Simulation summary

Q: What does r²SCAN give for ScIn(AsO4)2 [I-4m2]?
A: The static dielectric constant is 11.4.

Q: What does r²SCAN and r²SCAN+rVV10 give for WMo3Se4S4 [P3m1]?
A: The static dielectric constant is 12.3.

Q: What does r²SCAN and r²SCAN+rVV10 give for Ag$_3$Ga$_3$SiSe$_8$ [P$\bar{4}$]?
A: The static dielectric constant is 9.7.